Calculated properties

DFT (r2SCAN) gives an Os-for-Fe substitution in FePd5Au2 [I4/mmm] (1/4 substitution) a lattice parameter a of 5.640 angstrom, a lattice parameter c of 7.718 angstrom, a mean distance between the dopant and its 12 nearest neighbours of 2.799 angstrom and a relative variation of the volume per atom of 0.196 %.
DFT (r2SCAN) predicts that Y8FeSb3Te2Se2 [C2/m] has a V/N of 28 A^3/atom.
HISS predicts that a (010) slab of Rh5Cu [C2/m] (t_film = 3.8 Å) (remark: doubtful: it includes the strain energy of another functional's geometry) has a surface energy per unit area of 2.4 J/m2.
DFT (r2SCAN) gives a neutral Ge vacancy in Mg2GaGe [P21/m] (32-atom cell) a N(E) within ~0.4 eV of EF of 0.240 states/eV per atom.
DFT (PBEsol) gives YPdGe2 [C2/m] a N(E) within ~0.4 eV of EF of 0.342 states/eV per atom.
DFT (LDA) predicts that an Au-for-Hf substitution in Hf2Ge [I4/mcm] (1/16 substitution) has a N(E) within ~0.4 eV of EF of 0.573 states/eV per atom.
DFT (PBEsol) gives a (110) slab of Sc4FeZn3 [P4/mmm] (t_film = 6.8 Å) a computed band-gap energy of 0.0 eV.
hybrid DFT (HSE06) predicts that a (110) film of MgCo3Al2 (≈8 Å thick, Al → Tl substitution at the outermost Al sites) has a N(E) within ~0.2 eV of EF of 0.237 states/eV per atom, a spin polarization near EF of 12.65 % and a largest local magnetic moment (spin contribution) of 1.962 μB.
DFT (r2SCAN) predicts that the neutral Sn self-interstitial in La8Sn5P [I-4] (28-atom supercell) has a greatest distance moved by any host atom of 0.310 angstrom.
hybrid DFT (HSE06) gives the (100) surface of Pt4Ni5 [I4/mmm] (3.9 Å film) (remark: doubtful: it includes the strain energy of another functional's geometry) a surface energy per unit area of 1.8 J/m2.
HSE12s gives the neutral O self-interstitial in LaCuO3 [Imma] (40-atom supercell) a N(E) within ~0.4 eV of EF of 0.233 states/eV per atom.
v2-sregTM gives a (010) slab of BaSrGe2 [Pmc21] (t_film = 18.8 Å) a vacuum work function of 2.6 eV.
DFT (PBEsol) predicts that KNa2Au3P2 [R-3m] has a ΔEf of -0.4 eV/atom.
PET-OMAD-S (machine-learned potential) gives a Sr-for-Ba substitution (next to 4 Ag and 3 Cu) in Ba2AgCu [Pmc21] (1/16 substitution) a substitution energy E_sub of -0.1 eV.
r2SCAN+D3(BJ) predicts that a sheet of HfSnS4 [Pmc21] (2 layers) has a cleavage energy of 0.3 J/m2.
hybrid DFT (HSE06) predicts that a (100) slab of Cu4Al [I4/m] (t_film = 8.6 Å) has a vacuum work function of 4.2 eV.
PBEsol+DMFT predicts that a (110) slab of CrRh [P4/mmm] (t_film = 11.1 Å) (remark: doubtful: the result may owe much to the strain of another method's geometry) has a largest persistent d-electron local moment in the paramagnet of 4.181 μB and a largest instantaneous d-shell magnetic moment of 4.299 μB.
hybrid DFT (HSE06) gives a (100) slab of CaAg2SnS4 [I-42m] (t_film = 6.1 Å) a CBM depth below vacuum of 3.6 eV.
rVV10 predicts that ZrSn2S6 [P-31m] has a shear modulus (VRH average) of 17.43 GPa, an isotropic Young's modulus in the Voigt–Reuss–Hill (VRH) scheme of 44.75 GPa, a c11 of 102.4 GPa, a c12 of 35.23 GPa and a c13 of 14.38 GPa.
DFT (PBEsol) predicts that a (110) slab of Fe2Al [I4/mmm] (t_film = 10.1 Å) has a vacuum work function of 4.9 eV.
hybrid DFT (HSE06) gives a (001) slab of TiNb5Mo6 [Immm] (t_film = 6.8 Å) a N(E) within ~0.2 eV of EF of 0.927 states/eV per atom.
hybrid DFT (HSE06) gives the neutral O self-interstitial in BaSc2Se4O12 [P-1] (38-atom supercell, elemental reference states) a ΔEf of 0.1 eV.
hybrid DFT (HSE06) predicts that Mg6ZnIn2 [P-62m] has a N(E) within ~0.4 eV of EF of 0.344 states/eV per atom.
DFT (r2SCAN) gives MgSbSe2Br [C2/m] a ΔEf of -1.0 eV/atom.